Calculated properties

| Formula | Case | Functional | Remark | Result |
|---|---|---|---|---|
| amorphous 1:1:2 indium-gallium-zinc oxide | O atom (neighbours Zn at 1.87 Å (which has 4 O), Zn at 1.92 Å (4 O), In at 2.12 Å (5 O); 3.22 Å from the defect) at an O vacancy (charge +2; the missing O was bonded to 1 In, 1 Ga and 2 Zn; nearest metals Zn at 2.4 Å, Zn at 2.4 Å, Ga at 2.6 Å, Zn at 3.3 Å and Ga at 3.4 Å) | LAK on r²SCAN geometries | such values missed their lab check; a learned potential made the glass; includes a lasting rearrangement of the glass | ¹⁷O C_Q -2.20 MHz; asymmetry parameter of the nuclear quadrupole interaction 0.69 |
| low-density non-crystalline InGaZnO₄ (mass density 5.53 g/cm³) | O atom (bonded to 1 Ga and 2 Zn; to 1 Ga and 3 Zn without the defect; 2.24 Å from the defect) at interstitial H (charge -1; as a hydroxyl; nearest metals Zn at 2.4 Å, Zn at 2.4 Å, Ga at 2.5 Å, In at 2.9 Å and Ga at 2.9 Å) | r2SCAN | such values missed their lab check; a learned potential made the glass; metals trap two of the electrons, and in HSE06 such forms are almost never as stable as charge +1; includes a lasting rearrangement of the glass | ¹⁷O C_Q 3.86 MHz; asymmetry parameter of the nuclear quadrupole interaction 0.72 |
| amorphous 1:1:4 indium-gallium-zinc oxide | O atom (bonded to 1 In, 1 Ga and 1 Zn; to 1 In, 2 Ga and 1 Zn without the defect; 3.97 Å from the defect) at interstitial H (charge -1; as a hydroxyl; nearest metals Ga at 2.4 Å, Zn at 2.5 Å, Zn at 2.6 Å, Ga at 2.8 Å and Ga at 3.0 Å) | HSE06 on r²SCAN geometries | such values missed their lab check; a learned potential made the glass; it may ionize in a larger cell; metals trap two of the electrons, and in HSE06 such forms are almost never as stable as charge +1 | ¹⁷O C_Q 4.03 MHz |
| amorphous 1:2:1 indium-gallium-zinc oxide | O atom (bonded to 1 In, 1 Ga and 1 Zn; to 2 In, 1 Ga and 1 Zn without the defect; 3.02 Å from the defect) at an O vacancy (charge +2; the missing O was bonded to 3 Ga; nearest metals Ga at 2.5 Å, Ga at 2.7 Å, Ga at 3.3 Å, Zn at 3.3 Å and Zn at 3.4 Å) | r2SCAN | such values missed their lab check; a learned potential made the glass; includes a lasting rearrangement of the glass; the sign means little, as η is near 1 | ¹⁷O C_Q 4.13 MHz; asymmetry parameter of the nuclear quadrupole interaction 0.90 |
| amorphous In-Ga-O with In:Ga = 1:5 | O atom (bonded to 2 Ga; to 3 Ga without the defect; 2.82 Å from the defect) at interstitial H (charge -1; as a hydroxyl; nearest metals Ga at 2.5 Å, In at 2.6 Å, Ga at 2.7 Å, Ga at 3.0 Å and Ga at 3.1 Å) | LAK on r²SCAN geometries | such values missed their lab check; a learned potential made the glass; metals trap two of the electrons, and in HSE06 such forms are almost never as stable as charge +1 | ¹⁷O C_Q -4.63 MHz |
| amorphous 2:2:1 indium-gallium-zinc oxide | O atom (bonded to 1 Ga and 2 Zn at 1.84 to 1.95 Å), sample 5, generated by quenching, no defect introduced | LAK on r²SCAN geometries | such values missed their lab check; a learned potential made the glass; the sign means little, as η is near 1 | ¹⁷O C_Q -3.31 MHz |
| amorphous 2:1:1 indium-gallium-zinc oxide | O atom (bonded to 1 In and 3 Ga; 2.83 Å from the defect) at an O vacancy (charge +2; the missing O was bonded to 2 Ga and 1 Zn; nearest metals Zn at 2.0 Å, Ga at 2.2 Å, Ga at 2.3 Å, Ga at 2.5 Å and Ga at 3.3 Å) | HSE06 on r²SCAN geometries | such values missed their lab check; a learned potential made the glass; the sign means little, as η is near 1 | ¹⁷O C_Q 2.81 MHz |
| amorphous In-Zn-O with In:Zn = 1:2 | O atom (bonded to 2 In and 2 Zn; 3.93 Å from the defect) at interstitial H (charge +1; as a hydroxyl; nearest metals Zn at 2.5 Å, In at 2.5 Å, In at 2.7 Å, In at 2.7 Å and In at 2.8 Å) | LAK on r²SCAN geometries | such values missed their lab check; a learned potential made the glass | ¹⁷O C_Q -1.80 MHz |
| In₂O₃ (amorphous) | O atom (bonded to 3 In at 2.11 to 2.15 Å), sample 4, generated by quenching, no defect introduced | HSE06 on r²SCAN geometries | such values missed their lab check; a learned potential made the glass | ¹⁷O C_Q 5.84 MHz |
| amorphous In-Ga-O with In:Ga = 1:1 | O atom (bonded to 2 In and 1 Ga; to 1 In and 2 Ga without the defect; 2.72 Å from the defect) at an O vacancy (charge +2; the missing O was bonded to 1 In and 2 Ga; nearest metals In at 2.1 Å, Ga at 2.2 Å, Ga at 2.3 Å, Ga at 2.7 Å and Ga at 3.2 Å) | r2SCAN | such values missed their lab check; a learned potential made the glass; includes a lasting rearrangement of the glass | ¹⁷O C_Q 5.89 MHz; asymmetry parameter of the nuclear quadrupole interaction 0.67 |
| amorphous 4:1:1 indium-gallium-zinc oxide | O atom (neighbours Ga at 1.90 Å (which has 5 O), In at 2.12 Å (5 O), In at 2.17 Å (5 O), In at 2.35 Å (5 O); 3.16 Å from the defect) at an O vacancy (charge +2; the missing O was bonded to 2 In and 2 Zn; nearest metals In at 2.0 Å, Zn at 2.4 Å, In at 2.7 Å, Zn at 2.8 Å and In at 3.4 Å) | r2SCAN | such values missed their lab check; a learned potential made the glass; includes a lasting rearrangement of the glass | ¹⁷O C_Q 2.64 MHz; asymmetry parameter of the nuclear quadrupole interaction 0.33 |
| amorphous 3:1:2 indium-gallium-zinc oxide | O atom (bonded to 2 In, 1 Ga and 1 Zn at 1.85 to 2.37 Å), sample 5, generated by quenching, no defect introduced | HSE06 on r²SCAN geometries | such values missed their lab check; a learned potential made the glass | ¹⁷O C_Q -3.55 MHz |
| amorphous In-Ga-O with In:Ga = 2:1 | O atom (bonded to 2 In and 1 Ga; 2.30 Å from the defect) at an O vacancy holding one H (charge +1; as H on metal; the missing O was bonded to 2 In and 1 Ga; nearest metals Ga at 1.9 Å, In at 2.0 Å, In at 2.1 Å, Ga at 3.4 Å and In at 3.6 Å) | HSE06 on r²SCAN geometries | such values missed their lab check; a learned potential made the glass | ¹⁷O C_Q 3.84 MHz |
| amorphous In-Zn oxide (In:Zn = 1:1) | O atom (bonded to 2 In and 2 Zn; 2.36 Å from the defect) at interstitial H (charge -1; as H on metal; nearest metals Zn at 1.6 Å, In at 2.1 Å, In at 2.3 Å, Zn at 2.6 Å and Zn at 3.1 Å) | HSE06 on r²SCAN geometries | such values missed their lab check; a learned potential made the glass; usually not the lowest form at this charge; includes a lasting rearrangement of the glass | ¹⁷O C_Q 3.86 MHz |
| amorphous 5:1:6 indium-gallium-zinc oxide | O atom (bonded to 1 In and 2 Zn; 3.20 Å from the defect) at an O vacancy holding one H (charge -1; as H on metal; the missing O was bonded to 2 In and 2 Zn; nearest metals Zn at 1.8 Å, In at 2.0 Å, Zn at 2.3 Å, In at 2.7 Å and In at 3.7 Å) | r2SCAN | such values missed their lab check; a learned potential made the glass; it may ionize in a larger cell; metals trap two of the electrons, and in HSE06 such forms are almost never as stable as charge +1 | ¹⁷O C_Q -4.02 MHz; asymmetry parameter of the nuclear quadrupole interaction 0.78 |
| amorphous In-Ga-Zn oxide (In:Ga:Zn = 10:1:1) | O atom (bonded to 4 In; 3.35 Å from the defect) at an O vacancy holding one H (charge +1; as H on metal; the missing O was bonded to 3 In; nearest metals In at 2.1 Å, In at 2.2 Å, In at 2.3 Å, In at 3.5 Å and In at 3.8 Å) | r2SCAN | such values missed their lab check; a learned potential made the glass | ¹⁷O C_Q 2.55 MHz; asymmetry parameter of the nuclear quadrupole interaction 0.83 |